Simulation summary

With r²SCAN+rVV10, we obtain for the (001) surface plane of ferrite (Fe) (slab thickness = 15.6 Å) a density of states within about 0.2 eV of the Fermi energy of 0.649 states/eV per atom, a spin polarisation in the vicinity of the Fermi level of -62.60 % and a maximum atom-resolved spin moment of 3.165 μB. Calculations on an O-for-N substitution (site 2 of 2) in CN3Zr4 (R-3m, no. 166) (8.33% O substitution) with AM05 (remark: doubtful: the k-mesh, or the interpolation on it, may be too coarse) yield a density of states within about 0.4 eV of the Fermi energy of 0.288 states/eV per atom.